Computed values

Rb2MgCdAs2 (P-4m2) was studied in PBEsol, where its elastic Debye temperature θ<sub>D</sub> equals 208.4 K.
tetragonal NaPtAgGe<sub>2</sub> (I-4m2) was studied in HSE06, where its elastic Debye temperature θ<sub>D</sub> equals 111.6 K.
rhombohedral Ti<sub>2</sub>ZnN (R-3m) was studied in PBEsol, where its elastic Debye temperature θ<sub>D</sub> equals 522.0 K.
Within PBEsol, Zr3TaSi4 (Pm) is found to have an elastic Debye temperature θ<sub>D</sub> of 491.7 K.
Within PBEsol, orthorhombic BaSrCuAs<sub>2</sub> (Cmc2<sub>1</sub>) is found to have an elastic Debye temperature θ<sub>D</sub> of 224.6 K.
Within PBEsol, Cs3KRb2Au3F3 (#8) is found to have an elastic Debye temperature θ<sub>D</sub> of 101.9 K.
monoclinic ordered Cd<sub>0.2</sub>Zn<sub>0.8</sub>O (C2/m) was studied in PBEsol, where its elastic Debye temperature θ<sub>D</sub> equals 436.7 K.
rhombohedral CsSbS<sub>2</sub> (R-3m) was studied in PBEsol, where its elastic Debye temperature θ<sub>D</sub> equals 246.6 K.